First-principles data

HgZnF4, slab cut parallel to the (100) plane, approximately 10 Å in thickness, {110}-oriented in the parent tetragonal frame, hydrogen in place of the outermost fluorine by WC -> ionisation energy 5.61 eV
(001)-oriented alpha-cristobalite silicon dioxide surface, film 7.0 angstroms in thickness by PBEsol -> ionisation energy 8.06 eV; vs lab value: SiO2 (amorphous): ionisation energy 9.4 eV
(010)-oriented monoclinic zirconium oxide surface, film 13.1 angstroms in thickness by r2SCAN -> ionisation energy 3.71 eV
HfSn2S5Se, 2D form by PBE -> ionisation energy 6.17 eV
(11-20)-oriented ZnCd2Se2Te surface in P3m1, film 8.8 angstroms in thickness by r2SCAN -> ionisation energy 5.81 eV
(100)-oriented Al6P3Sb2As surface in C2, film 12.3 angstroms in thickness by PBEsol -> ionisation energy 5.10 eV
(100)-oriented BaSrF4 surface in P4/nmm, film 8.4 angstroms in thickness by HSE06@PBE -> ionisation energy 8.21 eV
(010)-oriented Cu2ClI surface in Pmc21, film 21.0 angstroms in thickness by PBE+D3(BJ) -> ionisation energy 4.17 eV